Calculated properties

Crystal & Space group & System & Theory & Result \\
\hline
Au$_{3}$Pt$_{2}$Sb$_{2}$Sc$_{5}$Sn$_{3}$ & Imm2, #44 & temperature: 300, bands: hse06, carriers: holes, doping: 19 & AMSET without the carriers' screening of phonons (r²SCAN's bands fitted to HSE06's, with spin-orbit coupling) & hole mobility at 300 K (AMSET) 476 cm²/(V s); hole mobility μ$_{h}$ at 300 K along the second-highest-mobility axis (AMSET) 476 cm²/(V s); polar optical phonon (POP) fraction of intrinsic hole scattering at 300 K 92 %; inverse hole lifetime due to polar phonons in the impurity-free crystal at 300 K 8.2 per ps; hole drift mobility μ computed using AMSET at a carrier density of 10¹⁹ cm⁻³ and 300 K 244 cm²/(V s); hole conductivity σ$_{p}$ from AMSET (10¹⁹ holes/cm³, 300 K) 391 S/cm \\
BiHgNaSr & P4$_{2}$/mmc, #131 & temperature: 300, bands: hse06, carriers: holes, doping: 19 & AMSET without the carriers' screening of phonons (r²SCAN's bands fitted to HSE06's, without spin-orbit coupling) & hole mobility at 300 K (AMSET) 210 cm²/(V s); hole mobility μ$_{h}$ at 300 K along the second-highest-mobility axis (AMSET) 300 cm²/(V s); polar optical phonon (POP) fraction of intrinsic hole scattering at 300 K 95 %; inverse hole lifetime due to polar phonons in the impurity-free crystal at 300 K 36.9 per ps; hole drift mobility μ computed using AMSET at a carrier density of 10¹⁹ cm⁻³ and 300 K 161 cm²/(V s); hole conductivity σ$_{p}$ from AMSET (10¹⁹ holes/cm³, 300 K) 257 S/cm \\
RuTeTi & F$\bar{4}$3m, #216 & temperature: 300, bands: hse06, carriers: holes, doping: 19 & AMSET without the carriers' screening of phonons (r²SCAN's bands fitted to HSE06's, with spin-orbit coupling) & hole mobility at 300 K (AMSET) 60 cm²/(V s); hole mobility μ$_{h}$ at 300 K along the second-highest-mobility axis (AMSET) 60 cm²/(V s); polar optical phonon (POP) fraction of intrinsic hole scattering at 300 K 75 %; inverse hole lifetime due to polar phonons in the impurity-free crystal at 300 K 26.3 per ps; hole drift mobility μ computed using AMSET at a carrier density of 10¹⁹ cm⁻³ and 300 K 45 cm²/(V s); hole conductivity σ$_{p}$ from AMSET (10¹⁹ holes/cm³, 300 K) 72 S/cm \\
AgScSe$_{2}$ & Fd$\bar{3}$m, #227 & temperature: 300, bands: hse06, carriers: holes, doping: 19 & AMSET without the carriers' screening of phonons (r²SCAN's bands fitted to HSE06's, with spin-orbit coupling) & hole mobility at 300 K (AMSET) 32 cm²/(V s); hole mobility μ$_{h}$ at 300 K along the second-highest-mobility axis (AMSET) 32 cm²/(V s); polar optical phonon (POP) fraction of intrinsic hole scattering at 300 K 97 %; inverse hole lifetime due to polar phonons in the impurity-free crystal at 300 K 98.8 per ps; hole drift mobility μ computed using AMSET at a carrier density of 10¹⁹ cm⁻³ and 300 K 28 cm²/(V s); hole conductivity σ$_{p}$ from AMSET (10¹⁹ holes/cm³, 300 K) 45 S/cm \\
HgMg$_{17}$Si$_{9}$ & R3, #146 & temperature: 300, bands: hse06, carriers: holes, doping: 19 & AMSET without the carriers' screening of phonons (r²SCAN's bands fitted to HSE06's, with spin-orbit coupling) & hole mobility at 300 K (AMSET) 184 cm²/(V s); hole mobility μ$_{h}$ at 300 K along the second-highest-mobility axis (AMSET) 203 cm²/(V s); polar optical phonon (POP) fraction of intrinsic hole scattering at 300 K 91 %; inverse hole lifetime due to polar phonons in the impurity-free crystal at 300 K 23.4 per ps; hole drift mobility μ computed using AMSET at a carrier density of 10¹⁹ cm⁻³ and 300 K 121 cm²/(V s); hole conductivity σ$_{p}$ from AMSET (10¹⁹ holes/cm³, 300 K) 193 S/cm \\
Te2Se & P21/c & temperature: 300, bands: hse06, carriers: holes, doping: 19 & AMSET without the carriers' screening of phonons (r²SCAN's bands fitted to HSE06's, with spin-orbit coupling) & hole mobility at 300 K (AMSET) 41 cm²/(V s); hole mobility μ$_{h}$ at 300 K along the second-highest-mobility axis (AMSET) 45 cm²/(V s); polar optical phonon (POP) fraction of intrinsic hole scattering at 300 K 91 %; inverse hole lifetime due to polar phonons in the impurity-free crystal at 300 K 56.4 per ps; hole drift mobility μ computed using AMSET at a carrier density of 10¹⁹ cm⁻³ and 300 K 33 cm²/(V s); hole conductivity σ$_{p}$ from AMSET (10¹⁹ holes/cm³, 300 K) 53 S/cm \\
Al$_{3}$As$_{2}$LiSi & P3m1, #156 & temperature: 300, carriers: holes, doping: 19 & AMSET in r²SCAN with spin-orbit coupling & hole mobility at 300 K (AMSET) 230 cm²/(V s); Seebeck coefficient calculated with AMSET at 300 K and a hole concentration of 10¹⁹ cm⁻³ 288 uV/K; peak thermoelectric power factor (PF) for holes calculated with AMSET at 300 K 29.0 μW/(cm K²) \\
TiO2(B) & C2/m & temperature: 300, bands: hse06, carriers: holes, doping: 19 & AMSET (r²SCAN's bands fitted to HSE06's, without spin-orbit coupling) & hole mobility at 300 K (AMSET) 9 cm²/(V s); hole mobility μ$_{h}$ at 300 K along the second-highest-mobility axis (AMSET) 7 cm²/(V s); polar optical phonon (POP) fraction of intrinsic hole scattering at 300 K 78 %; inverse hole lifetime due to polar phonons in the impurity-free crystal at 300 K 32.2 per ps; hole drift mobility μ computed using AMSET at a carrier density of 10¹⁹ cm⁻³ and 300 K 7 cm²/(V s); hole conductivity σ$_{p}$ from AMSET (10¹⁹ holes/cm³, 300 K) 12 S/cm \\